DFT results

InAlN₂ (indium aluminum nitride) (Pmc2₁, orthorhombic); r²SCAN (remark: signs depend on the cell's orientation); e15: 0.41 C m⁻²; e24: 0.42 C m⁻²; e31: 0.56 C m⁻²; e32: 0.61 C m⁻²; e33: -1.17 C m⁻²
Sr₃CaSn₄O₁₂ (strontium calcium tin oxide) (Pm, monoclinic), T = 300 K; r²SCAN; phonon frequency below which 50% of the heat is carried for a grain size of 100 nm: 79 cm^-1; phonon frequency below which 90% of the heat is carried for a grain size of 100 nm: 363 cm^-1
Li₂CeN₂ (lithium cerium nitride) (P3̄m1, trigonal); r²SCAN; strongest infrared line wavenumber: 324 cm^-1; integrated IR intensity (strongest peak): 2992 km/mol; total IR intensity: 6190 km/mol; highest LO frequency of the IR-active modes: 637 cm^-1
orthorhombic calcium zirconium trioxide (Pnma, orthorhombic); r²SCAN; compliance coefficient S11 (0 K): 4.08 1/TPa; compliance coefficient S22 (0 K): 4.02 1/TPa; compliance coefficient S33 (0 K): 4.75 1/TPa; compliance coefficient S12 (0 K): -0.80 1/TPa; compliance coefficient S13 (0 K): -1.50 1/TPa; compliance coefficient S23 (0 K): -0.99 1/TPa
cubic cesium cadmium tribromide; r²SCAN+rVV10 (remark: without LO-TO splitting); highest optical phonon frequency at Γ: 163 cm^-1
lutetium digermanate (P4₁2₁2, tetragonal), p-type transport; r²SCAN+SOC (remark: The holes are so heavy that they may hop rather than move in bands, which the calculation assumes); S (600 K, doping 1e+18 cm⁻³): 840 μV/K; S (600 K, doping 1e+19 cm⁻³): 642 μV/K; S (600 K, doping 1e+20 cm⁻³): 443 μV/K; S (600 K, doping 1e+21 cm⁻³): 247 μV/K
AgIrS₂ (silver iridium sulfide) (P2₁/m, monoclinic), p-type transport; HSE06+SOC; S (600 K, doping 1e+18 cm⁻³): 708 μV/K; S (600 K, doping 1e+19 cm⁻³): 510 μV/K; S (600 K, doping 1e+20 cm⁻³): 312 μV/K; S (600 K, doping 1e+21 cm⁻³): 123 μV/K
germanium(II) telluride (Pnma, orthorhombic), T = 600 K; r²SCAN+rVV10; frequency ω at which the normalized cumulative κL reaches 50%: 41 cm^-1; frequency ω at which the normalized cumulative κL reaches 90%: 79 cm^-1
Ca₃RuO₆ (calcium ruthenium oxide) (R3̄, rhombohedral), T = 600 K; r²SCAN; third- to second-order force ratio F3/F2 in percent at classical thermal displacements: 23; % of heat-carrying phonon scattering from 4ph processes: 7; tunnelling contribution as a percentage of thermal conductivity: 18
Mg₂ZnF₆ (magnesium zinc fluoride) (Pnnm, orthorhombic); r²SCAN; Fröhlich coupling constant α for electrons: 3.28; stabilisation energy of the electron polaron: 216 meV; polaron effective mass m*p (electron): 1.1 m_e; hole Fröhlich coupling constant: 15.4; ⟨ħω_LO⟩: 63 meV
HfZr₅ intermetallic (P6/mmm, hexagonal); r²SCAN; phonon energy at which the cumulative resistivity at 77 K reaches 50% of its total: 14 meV
CaFe₂Si₄O₁₂ (C2, monoclinic); r²SCAN+U; mean force-constant self-term for Ca: 143 N/m; mean force-constant self-term for Fe: 270 N/m; mean force-constant self-term for Si: 720 N/m; mean force-constant self-term for O: 329 N/m
BaBi₂SnS₆ (barium bismuth tin sulfide) (R3, rhombohedral); r²SCAN and r²SCAN+rVV10 (remark: signs depend on the cell's orientation); r33^ion: 9.14 pm/V; r41^ion: -5.02 pm/V; r11^ion: -4.57 pm/V; r51^ion: 1.63 pm/V; r13^ion: 0.25 pm/V; r22^ion: -1.82 pm/V
MnTiV₂O₆ (manganese titanium vanadium oxide) (P1, triclinic); r²SCAN+U and HSE06; ε(0): 19.3
CaTa₂N₄ (calcium tantalum nitride) (Cmcm, orthorhombic); r²SCAN; minimum tantalum–nitrogen bond distance d_min: 1.97 Å; minimum calcium–nitrogen bond distance d_min: 2.35 Å
NiRhAs (nickel rhodium arsenide) (P4/nmm, tetragonal); r²SCAN; electron-phonon resistivity at 300 K: 14.0 μΩ·cm
chromium gallium carbide (P6₃/mmc, hexagonal), T = 600 K; r²SCAN; frequency ω at which the normalized cumulative κL reaches 50%: 113 cm^-1; frequency ω at which the normalized cumulative κL reaches 90%: 223 cm^-1
AgCrF₅ (silver chromium fluoride) (C2/m, monoclinic); r²SCAN+U (remark: has imaginary modes); lowest phonon frequency ω_min (imaginary shown as negative): -63 cm^-1; frequency of the highest phonon mode: 682 cm^-1; frequency of the uppermost LO branch as q → 0: 682 cm^-1
C2H6KN4O4P (Fdd2); r²SCAN+rVV10; energy above hull (E_hull): 30 meV/atom; cohesive energy per atom: 4.58 eV/atom; ρ_calc: 2.08 g/cm^3
Sr₅O(PO₄)₃ (P6₃/m, hexagonal); HSE; electronic contribution to the dielectric constant: 2.66; real part of the refractive index: 1.63; optical birefringence: 0.018; reflectivity below the band gap: 0.058; electronic part of the polarisability (αel): 25.7 Å³ per formula unit
C₆H₆NO₈PrS (P1̄, triclinic); r²SCAN+rVV10; mean force-constant self-term for N: 819 N/m; mean force-constant self-term for H: 242 N/m; mean force-constant self-term for Pr: 218 N/m; mean force-constant self-term for C: 816 N/m; mean force-constant self-term for O: 395 N/m; mean force-constant self-term for S: 1228 N/m
Cu₂GeO₃ (Imm2, orthorhombic); HSE06+SOC; equilibrium electron-hole pair density of the undoped crystal at 900 K: 5.7e+16 cm^-3
HfAu intermetallic (P4/nmm, tetragonal); r²SCAN; highest phonon energy ħω_max: 20 meV
In₄Sb₃As (P4̄3m, cubic), In(3d) photoemission peak, reference: indium, in space group 139; r²SCAN; core-level binding energy referenced to the Fermi level: 444.04 eV; core-level binding energy shift: 0.14 eV; core-level shift in the initial-state approximation: -0.12 eV; screening contribution to ΔEB: 0.26 eV
Li₃CuO₃ (lithium copper oxide) (P4₂/mnm, tetragonal); r²SCAN; mean force-constant self-term for Li: 87 N/m; mean force-constant self-term for Cu: 425 N/m; mean force-constant self-term for O: 206 N/m
ErAgS₂ (erbium silver sulfide) (I4₁md, tetragonal); HSE; electronic contribution to the dielectric constant: 6.42; real part of the refractive index: 2.53; optical birefringence: 0.113; reflectivity below the band gap: 0.188; electronic part of the polarisability (αel): 13.2 Å³ per formula unit
MgNiFe₄O₈ (magnesium nickel iron oxide) (R3m, rhombohedral); r²SCAN+U and HSE06 (remark: signs depend on the cell's orientation); e15: -0.11 C m⁻²; e22: 0.24 C m⁻²; e31: -0.10 C m⁻²; e33: 0.36 C m⁻²
MgCrV₃S₈ (magnesium chromium vanadium sulfide) (R3m, rhombohedral); r²SCAN (remark: has imaginary modes; without LO-TO splitting); highest optical phonon frequency at Γ: 423 cm^-1
HoPO4 (I41/amd), holes; HSE; S (900 K, doping 1e+18 cm⁻³): 869 μV/K; S (900 K, doping 1e+19 cm⁻³): 671 μV/K; S (900 K, doping 1e+20 cm⁻³): 473 μV/K; S (900 K, doping 1e+21 cm⁻³): 280 μV/K
WMoS₄ (tungsten molybdenum sulfide) (P3̄m1, trigonal); r²SCAN+rVV10 and r²SCAN; strongest infrared line wavenumber: 384 cm^-1; integrated IR intensity (strongest peak): 38.8 km/mol; total IR intensity: 54.0 km/mol; highest LO frequency of the IR-active modes: 472 cm^-1
CH₃NH₃F (R3m, rhombohedral); r²SCAN+rVV10; rms atomic displacement of carbon per Cartesian direction at 298 K: 0.212 Å; rms atomic displacement of hydrogen per Cartesian direction at 298 K: 0.250 Å; rms atomic displacement of nitrogen per Cartesian direction at 298 K: 0.169 Å; rms atomic displacement of fluorine per Cartesian direction at 298 K: 0.182 Å
barium tetragermanate (P321, trigonal); r²SCAN (remark: signs depend on the cell's orientation); nonlinear optical coefficient d11: -0.29 pm/V